crystal & space group & case & experiment & functional & remark & m$_{e}$* [mₑ] \\
\hline
Cd3ZnSe4 & Pc & - & - & DFT (r2SCAN) & - & 0.10 \\
ordered InSe$_{0.25}$S$_{0.75}$ & P1, no. 1 & -0.75% biaxial strain in the (001) plane & - & r²SCAN+D3(BJ) & - & 0.30 \\
rhombohedral TiBaO$_{3}$ & - & - & TiBaO3 (P4mm): electron mass 6.5 m_e & AM05 & - & 1.22 \\
fluorite CaF$_{2}$ & - & +0.5% biaxial strain in the (001) plane & - & DFT-PBEsol & - & 0.54 \\
ordered Cd$_{0.25}$Zn$_{0.75}$S$_{0.75}$Se$_{0.25}$ & P3m1, no. 156 & - & - & GLLB-SC & - & 0.18 \\
SnF$_{4}$ & I4/mmm, no. 139 & - & - & r²SCAN+D3(BJ) & - & 0.56 \\
NaBiHf2O6 & P4/mmm & - & - & DFT (r2SCAN) & - & 0.45 \\
YGaAl4N6 & Cm & - & - & DFT-PBE & - & 0.27 \\
wurtzite Si$_{0.5}$Ge$_{0.5}$ & P6$_{3}$mc, no. 186 & +1.5% biaxial strain in the (0001) plane & - & GFN1-xTB (tight binding) & - & 0.27 \\
ordered Hf$_{0.5}$Zr$_{0.25}$Ti$_{0.25}$O$_{2}$ & R3m, no. 160 & - & - & DFT-PBEsol & - & 2.32 \\
ZrCuKS$_{3}$ & Cmcm, no. 63 & +1% biaxial strain in the (100) plane & - & DFT-PBE & doubtful & 0.75 \\
ordered Sn$_{0.5}$Si$_{0.5}$O$_{2}$ & F-43m, no. 216 & - & - & PBEsol+U & - & 0.49 \\
SnO & - & sheet & - & DFT (LDA) & - & 0.53 \\
ordered Sc$_{0.6}$In$_{0.2}$Al$_{0.2}$N & Cm, no. 8 & - & - & r²SCAN+rVV10 & - & 0.46 \\
Ta$_{2}$AlLuSe$_{8}$ & Cm, no. 8 & - & - & DFT-PBE & - & 0.63 \\
Cu$_{3}$BrI$_{2}$ & Cc, no. 9 & - & - & GFN1-xTB (tight binding) & - & 0.21 \\
YGaN$_{2}$ & Cm, no. 8 & - & - & DFT (r2SCAN) & - & 0.30 \\
Sc4InN5 & Immm & - & - & DFT (LDA) & - & 0.29 \\
Si$_{8}$CGe$_{7}$ & C2, no. 5 & +1.5% biaxial strain in the (001) plane & - & GFN1-xTB (tight binding) & doubtful & 0.31 \\
ordered GaAs$_{0.25}$P$_{0.75}$ & P-43m, no. 215 & -1.2% uniaxial strain along [110] & - & DFT-PBE & - & 0.10 \\
ordered In$_{0.8}$Ga$_{0.2}$P & Imm2, no. 44 & +1.5% uniaxial strain along [001] & - & DFT-PBEsol & - & 0.05 \\
alpha-ZrNI & - & - & - & rVV10 & - & 0.44 \\
NaCrO2 & C2/m & - & - & PW91 & - & 1.52 \\
VSiO$_{4}$ & I4$_{1}$md, no. 109 & - & - & DFT (r2SCAN) & - & 2.16 \\
ordered Mg$_{0.5}$Zn$_{0.5}$O & P-4m2, no. 115 & -2.4% biaxial strain in the (110) plane & - & DFT-PBE & - & 0.27 \\
ordered Ta$_{0.5}$Nb$_{0.5}$N & C2, no. 5 & -1.2% uniaxial strain along [100] & - & WC & doubtful & 0.47 \\
SnAl$_{2}$Ga$_{2}$O$_{8}$ & C2/m, no. 12 & +2% biaxial strain in the (001) plane & - & vdW-DF2 & - & 0.31 \\
GaIn$_{3}$Sc$_{3}$N$_{7}$ & R3m, no. 160 & +2.25% biaxial strain in the (0001) plane, other dimensions held & - & SCAN & - & 0.32 \\
InPS$_{3}$ & C2/m, no. 12 & on the lattice of AgPS3 & - & DFT-PBE & - & 1.29 \\
Al$_{2}$SrB$_{2}$O$_{7}$ & R32, no. 155 & - & - & DFT (r2SCAN) & - & 0.54 \\
SiO2 & P6222 & - & SiO2 (amorphous): electron mass 0.5 m_e (film, tunnelling effective mass, thermally grown thin oxide, Fowler-Nordheim tunnelling) & SCAN & - & 0.52 \\
ScBiO$_{3}$ & R3c, no. 161 & - & - & LDA+SOC & - & 0.82 \\